Relaxed structures from a DFT study of a free-standing (111) film of 5 cation layers cut from polar orthorhombic (Pca21) HfO2; polar axis c, with 4 H2O taken up on each face and 1 × (H⁺ taken off on the positive face and H⁺ added on the negative face) per 45 Å² cell

They can include metastable forms, forms that only their symmetry keeps from distorting, and reference structures, such as a clean host or a free molecule. Many lattices were held, and may come from another functional. Learned potentials proposed many of the starting structures, and made any amorphous part.

A film (16 H, 20 Hf and 48 O atoms), relaxed in r2SCAN+rVV10:
84
Lattice="7.1084 0 0 3.5377 6.319 0 0 0 33" pbc="T T F"
H 2.911 5.083 7.007
H 4.865 1.712 7.142
O 3.376 4.36 7.443
H 2.308 3.312 7.513
H 5.803 4.856 7.54
H 7.812 3.161 7.556
O 5.678 1.792 7.654
H 5.85 2.807 7.726
O 1.525 2.678 7.767
H 0.602 0.467 7.904
O 6.336 4.213 8.019
O 0.976 0.142 8.733
O 8.664 5.694 8.944
O 3.65 2.549 9.28
Hf 3.407 4.696 9.53
Hf 5.22 1.262 9.824
Hf 1.838 1.742 9.813
O 6.904 2.471 9.941
Hf 7.136 4.574 9.921
O 3.309 0.273 10.452
O 8.991 3.725 10.614
O 5.095 4.53 10.685
O 9.979 6.307 10.991
O 1.593 1.436 11.842
O 4.631 1.994 11.781
O 7.188 4.61 12.132
Hf 3.437 0.454 12.584
Hf 5.317 3.693 12.632
Hf 8.756 3.346 12.788
Hf 7.108 0.241 12.854
O 3.344 4.444 12.91
O 6.903 2.285 13.377
O 5.402 5.736 13.531
O 5.128 0.144 13.669
O 2.82 1.994 13.94
O 5.116 3.407 14.748
O 8.144 4.028 14.708
O 7.189 0.287 15.102
Hf 6.966 2.447 15.494
Hf 8.871 5.69 15.625
Hf 5.185 5.325 15.686
O 3.339 0.127 15.835
Hf 3.55 2.243 15.806
O 3.33 4.279 16.324
O 5.401 1.417 16.482
O 1.553 2.158 16.593
O 6.369 3.996 16.854
O 4.577 6.007 17.643
O 8.673 5.424 17.721
O 3.618 2.292 18.033
Hf 1.755 1.365 18.528
Hf 3.405 4.453 18.454
Hf 5.177 1.025 18.665
Hf 7.087 4.23 18.718
O 6.877 2.119 18.754
O 6.847 6.269 19.213
O 8.928 3.413 19.397
O 5.111 4.104 19.53
O 9.919 6.009 19.834
O 1.574 1.1 20.628
O 4.483 1.704 20.623
O 7.196 4.344 20.966
Hf 3.346 0.091 21.325
Hf 5.291 3.411 21.496
Hf 8.669 2.986 21.554
O 3.252 4.099 21.74
Hf 10.609 6.281 21.705
O 6.797 2.033 22.007
O 5.304 5.419 22.242
O 8.61 6.162 22.525
O 2.751 1.56 22.857
H 8.469 5.326 23.047
H 2.167 1.153 23.513
H 4.084 2.197 23.495
O 8.29 3.776 23.543
O 4.847 2.833 23.68
H 7.433 3.511 23.89
O 7.295 0.437 24.049
H 6.561 1.069 24.099
H 4.371 3.538 24.171
H 9.368 4.079 24.527
H 3.471 5.959 24.577
O 3.075 4.396 25.082
H 2.918 4.141 25.993
